(11-20) hexagonal-diamond Ge surface (P6_3/mmc), 12.2 Å slab, dangling bonds saturated with H
functional: DFT (PBE)
surface energy relative to the bulk and H2 molecules: 0.320 J/m²